First-principles data

1. Mn2FeAl3 [P4/mmm]: r2SCAN Wulff shape elongation 1.07, equilibrium morphology flatness 1, mean surface energy of the equilibrium morphology 1.649 J/m², formation energy at a particle size of 5 nm -0.106 eV atom⁻¹, degree of sphericity of the equilibrium crystal habit 0.91
2. Fe₁₄CoGa [Cmmm, #65]: r2SCAN Wulff shape elongation 1.01, equilibrium morphology flatness 1.016, mean surface energy of the equilibrium morphology 2.47 J/m², formation energy at a particle size of 5 nm 0.163 eV atom⁻¹, degree of sphericity of the equilibrium crystal habit 0.97
3. ScRuZn₂ [I4/mmm, #139]: r2SCAN Wulff shape elongation 1.02, equilibrium morphology flatness 1, mean surface energy of the equilibrium morphology 1.71 J/m², formation energy at a particle size of 5 nm -0.237 eV atom⁻¹, degree of sphericity of the equilibrium crystal habit 0.95
4. β-PbO2 [P42/mnm]: r2SCAN Wulff shape elongation 1.16, equilibrium morphology flatness 1, largest {hkl} Wulff area fraction 40 %, mean surface energy of the equilibrium morphology 0.92 J/m², formation energy at a particle size of 5 nm -0.860 eV atom⁻¹, degree of sphericity of the equilibrium crystal habit 0.93
5. zeta′-Au₅Sn: r²SCAN+rVV10 (remark: with most of the surface rearranged) Wulff shape elongation 1.09, equilibrium morphology flatness 1, largest {hkl} Wulff area fraction 25 %, mean surface energy of the equilibrium morphology 0.997 J/m², formation energy at a particle size of 5 nm 0.122 eV atom⁻¹, degree of sphericity of the equilibrium crystal habit 0.96
6. Y₂HfN [Immm, #71]: r2SCAN Wulff shape elongation 1.05, equilibrium morphology flatness 1.418, largest {hkl} Wulff area fraction 26 %, mean surface energy of the equilibrium morphology 1.35 J/m², formation energy at a particle size of 5 nm -0.676 eV atom⁻¹, degree of sphericity of the equilibrium crystal habit 0.92
7. Y₂Zr₃Ge₄ [P2₁/c, #14]: r2SCAN Wulff shape elongation 1.05, equilibrium morphology flatness 1.08, largest {hkl} Wulff area fraction 20 %, mean surface energy of the equilibrium morphology 1.56 J/m², formation energy at a particle size of 5 nm -0.726 eV atom⁻¹, degree of sphericity of the equilibrium crystal habit 0.95
8. ScIn [P4/mmm, #123]: r2SCAN Wulff shape elongation 1.21, equilibrium morphology flatness 1, largest {hkl} Wulff area fraction 49 %, mean surface energy of the equilibrium morphology 1.146 J/m², formation energy at a particle size of 5 nm -0.352 eV atom⁻¹, degree of sphericity of the equilibrium crystal habit 0.94
9. Sc₃CuGa₂ [P-3m1, #164]: r²SCAN+rVV10 Wulff shape elongation 1.02, equilibrium morphology flatness 1, mean surface energy of the equilibrium morphology 1.582 J/m², formation energy at a particle size of 5 nm -0.327 eV atom⁻¹, degree of sphericity of the equilibrium crystal habit 0.96
10. Sr₄RhO₆ [R-3c, #167]: r2SCAN Wulff shape elongation 1.47, equilibrium morphology flatness 1, largest {hkl} Wulff area fraction 48 %, mean surface energy of the equilibrium morphology 1.04 J/m², formation energy at a particle size of 5 nm -2.389 eV atom⁻¹, degree of sphericity of the equilibrium crystal habit 0.93
11. cubic gallium arsenide: r²SCAN+rVV10 Wulff shape elongation 1, equilibrium morphology flatness 1, largest {hkl} Wulff area fraction 94 %, mean surface energy of the equilibrium morphology 0.87 J/m², formation energy at a particle size of 5 nm -0.281 eV atom⁻¹, degree of sphericity of the equilibrium crystal habit 0.92; vs measured: surface energy 0.86 J/m² (zinc-blende, (110) face)
12. SrNi₂P₄ [Fddd, #70]: r2SCAN Wulff shape elongation 1.14, equilibrium morphology flatness 1.03, largest {hkl} Wulff area fraction 27 %, mean surface energy of the equilibrium morphology 0.85 J/m², formation energy at a particle size of 5 nm -0.620 eV atom⁻¹, degree of sphericity of the equilibrium crystal habit 0.96
13. Nb3Te [Pm-3n]: r2SCAN Wulff shape elongation 1, equilibrium morphology flatness 1, mean surface energy of the equilibrium morphology 1.644 J/m², formation energy at a particle size of 5 nm 0.007 eV atom⁻¹, degree of sphericity of the equilibrium crystal habit 0.95
14. ScPtGa [Pnma]: r2SCAN Wulff shape elongation 1.01, equilibrium morphology flatness 1.21, largest {hkl} Wulff area fraction 20 %, mean surface energy of the equilibrium morphology 1.499 J/m², formation energy at a particle size of 5 nm -0.949 eV atom⁻¹, degree of sphericity of the equilibrium crystal habit 0.95
15. MgTiN2 [R-3m]: r2SCAN Wulff shape elongation 1.01, equilibrium morphology flatness 1, largest {hkl} Wulff area fraction 100 %, mean surface energy of the equilibrium morphology 1.21 J/m², degree of sphericity of the equilibrium crystal habit 0.81
16. ScRh₃Sn₂ [P-3m1, #164]: r2SCAN Wulff shape elongation 1, equilibrium morphology flatness 1.142, largest {hkl} Wulff area fraction 49 %, mean surface energy of the equilibrium morphology 1.02 J/m², formation energy at a particle size of 5 nm -0.590 eV atom⁻¹, degree of sphericity of the equilibrium crystal habit 0.91
17. Bi₄Cu₄Se₉ [Pnma, #62]: r²SCAN+rVV10 Wulff shape elongation 1.171, largest {hkl} Wulff area fraction 36 %, mean surface energy of the equilibrium morphology 0.48 J/m²
18. LaIrAs [I4₁md, #109]: r2SCAN Wulff shape elongation 1.15, equilibrium morphology flatness 1, largest {hkl} Wulff area fraction 55.1 %, mean surface energy of the equilibrium morphology 1.05 J/m², formation energy at a particle size of 5 nm -0.982 eV atom⁻¹, degree of sphericity of the equilibrium crystal habit 0.93
19. dimolybdenum carbide [Pbcn, #60]: r2SCAN Wulff shape elongation 1.04, equilibrium morphology flatness 1.05, largest {hkl} Wulff area fraction 33 %, mean surface energy of the equilibrium morphology 2.82 J/m², formation energy at a particle size of 5 nm 0.143 eV atom⁻¹, degree of sphericity of the equilibrium crystal habit 0.95
20. Cu₃SiTe₄ [I-42m, #121]: r2SCAN (remark: with most of the surface rearranged) Wulff shape elongation 1, equilibrium morphology flatness 1.12, mean surface energy of the equilibrium morphology 0.419 J/m², formation energy at a particle size of 5 nm -0.050 eV atom⁻¹, degree of sphericity of the equilibrium crystal habit 0.94
21. Bi3Te4 [R-3m]: rev-vdW-DF2 Wulff shape elongation 1, equilibrium morphology flatness 2, largest {hkl} Wulff area fraction 35 %, mean surface energy of the equilibrium morphology 0.31 J/m², formation energy at a particle size of 5 nm -0.071 eV atom⁻¹, degree of sphericity of the equilibrium crystal habit 0.87
22. 2H-barium nickelate [P6₃/mmc, #194]: r²SCAN+U Wulff shape elongation 2.43, equilibrium morphology flatness 1, largest {hkl} Wulff area fraction 71 %, mean surface energy of the equilibrium morphology 0.89 J/m², formation energy at a particle size of 5 nm -1.771 eV atom⁻¹, degree of sphericity of the equilibrium crystal habit 0.85
23. Sr3In2O6 [I4/mmm]: r2SCAN Wulff shape elongation 1.211, equilibrium morphology flatness 1, largest {hkl} Wulff area fraction 70 %, mean surface energy of the equilibrium morphology 0.82 J/m², formation energy at a particle size of 5 nm -2.318 eV atom⁻¹, degree of sphericity of the equilibrium crystal habit 0.87
24. Ti₃GeN₂ [P6₃/mmc, #194]: r2SCAN Wulff shape elongation 1.48, equilibrium morphology flatness 1, largest {hkl} Wulff area fraction 36 %, mean surface energy of the equilibrium morphology 1.84 J/m², formation energy at a particle size of 5 nm -1.334 eV atom⁻¹, degree of sphericity of the equilibrium crystal habit 0.93